## CaGeP2O8 (C2/c), Si substituting for Ge, 1 in 4
DD-r²SCANH results
calculated widest gap in the density of states around E<sub>F</sub>: 8.902 eV
calculated HOMO-LUMO gap: 8.902 eV

## NaCoF3 (Cmcm), (110) surface, 5.7 Å film
DFT-r2SCAN results
magnetic moment per atom: 0.6 μB per atom

## TiAgAl2 (I-4m2), (100) surface, 7.8 Å film
r²SCAN+SOC results
surface energy per unit area: 1.7 J/m²

## La<sub>3</sub>NbO<sub>7</sub> (Cmcm), Ir incorporated on the Nb sublattice, 1 of 4 replaced
DFT-r2SCAN results
substitution energy: 8.0 eV

## NiCu (C2/m), (001) surface, 7.7 Å film
MEAM (force field) results
surface energy per unit area: 1.7 J/m²

## Mo3Se4 (R-3)
DFT-HSE06 results
calculated widest gap in the density of states around E<sub>F</sub>: 1.457 eV
calculated HOMO-LUMO gap: 0.123 eV
expt.: band gap = 0 eV (Chevrel phase, a metal, no gap)

## LaMn<sub>2</sub>Al<sub>2</sub>C (P4/mmm), neutral Al interstitial, periodic cell with 24 atoms
DFT (LDA) results
average DOS within approximately ±0.4 eV of the Fermi level: 0.664 states/eV per atom
spin polarisation of the electronic states near the Fermi level: -5.81 %
total spin moment m<sub>s</sub> of the cell: 5.873 Bohr magnetons
maximum spin magnetic moment on a single atom: 1.437 Bohr magnetons

## Li<sub>3</sub>AlGa<sub>2</sub>O<sub>6</sub> (C2/m)
SCAN results
calculated widest gap in the density of states around E<sub>F</sub>: 5.277 eV
calculated HOMO-LUMO gap: 5.277 eV